First-principles data

Compound  Space group  Case  Method  Remark  Result
orthorhombic titanium disilicide  Fddd, No. 70  hop of a host Si atom into an adjacent Si vacancy, start-to-end distance 2.52 Å, jump vector (0.25, 0.07, 0.25) in units of the lattice vectors, with the short axis as a, the intermediate as b and the long axis as c  LAK + a wind-force scattering model  the same calculation in r2SCAN missed its lab check; its sign is often wrong in transition metals  wind effective charge–resistivity product K for current along the hop direction (negative if the atom is pushed with the electrons) -50 μΩ-cm
the gas-phase ion-pair formation e⁻ + NiCl(NH2) → Ni(NH2)⁺ + Cl⁻ + e⁻  -  -  r2SCAN-D4//ωB97X-D3(BJ)  not checked against measurements  Eth (thermochemical, 0 K) 8.45 eV